Computed values

Task: estimate the r2SCAN+rVV10 result for Rb2Hg3Se4 (rubidium mercury selenide) [Ibam].
Answer: B/G ratio 2.95, longitudinal acoustic velocity 2.36 km/s, shear sound velocity 1.14 km/s, Debye-averaged speed of sound 1.28 km/s, Θ_D 123 K and minimal lattice thermal conductivity (k_min) 0.27 W/(m·K)

Task: estimate the DFT (r2SCAN) result for the Hf-Co-Cu-Sn compound HfCoCuSn [F-43m].
Answer: modulus of rigidity 48.3 GPa, E 131 GPa, Poisson's ratio ν 0.36, ρ 11.3 g/cm^3, B 151 GPa and A^U 2.4

Q: What does hybrid DFT (HSE06) give for Hg3HfTe2F6 [P-3m1]?
A: The calculated E_g^dir is 3.54 eV, the bandgap calculated with spin–orbit coupling (SOC) is 3.21 eV and the calculated E_g^dir (with SOC) is 3.37 eV.

Q: What does r2SCAN+U give for Li4CrF7 (lithium chromium fluoride) [F-43m]?
A: The average volume per atom is 12 Å³ per atom.

Q: What does r2SCAN shifted to the HSE06 gap give for Rb2BrF6 [C2/m]?
A: The 589 nm refractive index for polarization 20° off the c-axis is 1.70, the n (E ∥ b, λ = 589 nm) is 1.74 and the principal refractive index at 589 nm (20° from a) is 2.30.

Q: What does DFT (r2SCAN) give for the Sc-Hf compound ScHf5 [P-62m]?
A: The number of electrons outside the atoms per formula unit is 0.05.

Q: What does DFT (r2SCAN) give for the Mg-Ir-In compound Mg4Ir2In5 [P2/m]?
A: The width of the hyperbolic region is 0.00 eV and the interband ε_2 averaged over 800–2500 nm is 63.

Task: estimate the DFT (r2SCAN) result for the Ti-W-Cr compound TiW4Cr [C2/m].
Answer: avg. Bader vol. (Ti) 9.4 Å3, avg. Bader vol. (W) 17.4 Å3 and avg. Bader vol. (Cr) 11.9 Å3

Q: What does DFT (r2SCAN) give for ZrTi4S8 (zirconium titanium sulfide) [R-3m]?
A: The DOS at E_F is 0.53 per eV per atom.

Q: What does DFT (r2SCAN) give for MgAgAl [Imma]?
A: The average volume per atom is 18 Å³ per atom.

Task: estimate the DFT (r2SCAN) result for Rb3Nb3O6(BO3)2 [P31m].
Answer: magnitude of e²qQ/h at the Nb site 15.5 MHz, highest nuclear quadrupole resonance frequency of niobium 2.46 MHz, zz component of the B electric-field-gradient tensor in its principal axis system 2.39 ×10²¹ V/m², EFG asymmetry parameter η at the B site 0.00, magnitude of e²qQ/h at the B site 2.35 MHz and highest nuclear quadrupole resonance frequency of boron 1.17 MHz

Q: What does hybrid DFT (HSE06) give for Li4V5O10 (lithium vanadium oxide) [P1]?
A: The calculated E_g^dir is 2.23 eV.

Q: What does DFT (r2SCAN) give for BaSr2Ga [I4/mmm]?
A: The nearest-neighbour bond length d(Sr–Ga) is 3.41 Å, the nearest-neighbour bond length d(Ba–Ga) is 3.45 Å and the shortest Sr–Sr distance is 4.09 Å.

Q: What does DFT (r2SCAN) give for Nb3As [P42/n]?
A: The average Nb Bader charge is 0.51 e and the average As Bader charge is -1.54 e.

Task: estimate the r2SCAN+rVV10 result for Cu(IO3)2 [P2_1/m].
Answer: CB effective mass m_n* within the layers 5.8 m0, electron density-of-states effective mass 3.4 m0, effective density of states for electrons at T = 300 K 1.6e+20 cm^-3, energy of the next same-spin conduction band above the lowest conduction band 0.01 eV, energy of the opposite-spin conduction band minimum above the CBM 1.59 eV and hole eff. mass 7.1 m0

Task: estimate the DFT (r2SCAN) result for the Hf-Fe-Zn compound Hf3FeZn2 [Cmmm].
Answer: net magnetic moment μ 0.0 μB/atom